cubic strontium calcium oxide (SrCa3O4) [Pm-3m] by r2SCAN0, of the electrons alone, at long wavelengths -> birefringence Δn 0.000, n 1.794